tetragonal Nb3Au2 [I4/mmm]
functional: PBEsol
theoretical Eg: 0.00 eV

monoclinic InAlS2 [C2/m]
functional: PBEsol
remark: without LO-TO splitting
top zone-centre optical mode: 520 cm^-1

(101)-oriented tetragonal Mg2Sc2Zr surface [I4/mmm], 9.5 Å film
functional: PBEsol
near-Fermi-level density of states (DOS, window half-width ≈ 0.2 eV): 0.989 states/eV per atom

RhIn5 [Pmma]
functional: r2SCAN-L
near-Fermi-level density of states (DOS, window half-width ≈ 0.4 eV): 0.364 states/eV per atom

monoclinic Sc6Zn6SnSi2 [C2/m]
functional: LDA
enthalpy of formation: -0.50 eV/atom

(11-20)-oriented trigonal YGaN2 surface [P3m1], 3.5 Å film
functional: HSE06
valence band maximum below the vacuum level: 4.19 eV

monoclinic In3Ga5Se6S2 [Pm], zinc atom occupying a gallium lattice site (site 4 of 5), 1 in 10
functional: rVV10
ΔE_sub: 0.39 eV

monoclinic Pd3Ni [C2/m], platinum atom occupying a palladium lattice site (site 1 of 3), 1 in 24
functional: r2SCAN
remark: doubtful: it includes the strain energy of another functional's geometry
ΔE_sub: -0.19 eV